First-principles data

h-BN, Si–H defect pair (Si_B–H_i), at the measured lattice, charge +1, spin 1/2, about Cs symmetry, nucleus: N with 1 H at 1.03 Å, 2 B at 1.52 Å and 1 Si at 1.80 Å, 1.8 Å from the atom with the most spin; HSE06 hybrid DFT (remark: this charge is never the stable one); p contribution to the site's PAW-sphere spin magnetisation: 0.034 electrons
α-quartz SiO2 (P3221, trigonal), Al–N defect pair (Al_Si–N_O), in its lowest form at each charge; r2SCAN meta-GGA (remark: depends on the cell's size; not checked against measurements); relaxation volume ΔV_rel of the +1 charge state, Fermi energy at the valence band edge: -2.3 Å3; relaxation volume (charge state +1, electron reservoir at the CBM): 12.6 Å3
splitting of Si(OSiH3)(OH)2–CH3 (a cluster mimicking low-k organosilica) at the Si–C bond by NH2O⁻ under aqueous conditions, 3 further explicit waters, etchant at 1 mol/L, associative path; LC-ωPBE-D3(BJ)/SMD//B3LYP-D4 (remark: this method missed its lab check; B3LYP-D4 and ωB97M-V disagree, so the saddle may be misplaced); overall free-energy barrier ΔG‡ (25 °C, largest climb from the reactants or any earlier minimum): 157.3 kJ/mol; per-bond log10 TST rate (rate in s⁻¹) for 1 M etchant at T = 25 °C: -14.8
rupture of the Si–Cl bond of the post-halogen-etch silicon model cluster Si(SiH3)3–Cl by HF(aq), 2 further explicit waters, etchant at 1 mol/L, associative path; ωB97M-V/SMD//B3LYP-D4 (remark: this method missed its lab check); relative electronic energy of the pre-reactive complex (separated reactants set to zero): -23.1 kJ/mol; Eel(TS1) − Eel(separated reactants) for Si–F bond formation with H transfer: -18.6 kJ/mol; E_elec rel. to isolated reactants (INT, adduct): -39.0 kJ/mol; electronic energy of the second transition state (Si–Cl bond breaking with hydrogen transfer) with respect to the isolated reactants: -4.3 kJ/mol; electronic energy of the product complex relative to the isolated reactants: -50.6 kJ/mol